{"compound": "ZrVNi4", "space_group": "F-43m", "system": "(111) surface plane", "method": "DFT-r2SCAN", "surface energy per unit area [J m⁻²]": 2.29}
{"compound": "K2AgBi", "space_group": "Cmcm", "system": "(100) surface plane", "method": "r2SCAN+rVV10", "surface energy per unit area [J m⁻²]": 0.30}
{"compound": "TiFeCoAl", "space_group": "F-43m", "system": "(211) surface, no spin", "method": "DFT-r2SCAN", "remark": "may be polar", "surface energy per unit area [J m⁻²]": 3.38}
{"compound": "ZnAl2As2Te", "space_group": "C222_1", "system": "(301) surface plane", "method": "DFT-r2SCAN", "surface energy per unit area [J m⁻²]": 0.65}